Computed values

La4InSnN (#63) / r2SCAN / permittivity at 633 nm (ε1): 2.1 / permittivity at 633 nm (ε2): 13
CaLa2InO (#123) / r2SCAN+rVV10 / permittivity at 633 nm (ε1): -1.4 / permittivity at 633 nm (ε2): 18